[HSE06 hybrid DFT] 4H-SiC (space group P63mc), vacancy of Si next to interstitial H, 4H polytype, charge -1, spin 1, on the hexagonal site of Si, about C3v symmetry, nucleus: Si with 4 C at 1.83 to 1.90 Å, 1.83 Å from the atom with the most spin, mean of 3 alike (remark: the isotropic part lacks core polarization): ²⁹Si isotropic hyperfine coupling constant = 12.6 MHz, ²⁹Si anisotropic hyperfine parameter b (with A∥ = a + 2b) = 0.10 MHz
[HSE06 hybrid DFT] Si, aluminum–vacancy pair (Al_Si–Va_Si), charge -1, spin 1, about D3d symmetry, nucleus: Si with 4 Si at 2.36 to 2.39 Å, 4.0 Å from the atom with the most spin, mean of 6 alike (remark: the ground state is unsure; the isotropic part lacks core polarization): ²⁹Si isotropic hyperfine coupling constant = -3.38 MHz, ²⁹Si anisotropic hyperfine parameter b (with A∥ = a + 2b) = -0.90 MHz